Computed values

α-cristobalite SiO<sub>2</sub>(101) surface with 4.9 single silanol groups per nm², band of the bend of OH bonded to Si (the lower in wavenumber of 2 such; one mode per cell) at the reacting site after the step O-HfCl3* + NH3 → O-HfCl2(NH2)* + HCl (earlier: HfCl4 binds at O-H and loses Cl as HCl), 1.6 nm² cell / r2SCAN+rVV10 (remark: not checked against measurements; the product may have lower forms) / infrared intensity (per cell, field normal to the surface): 110 km/mol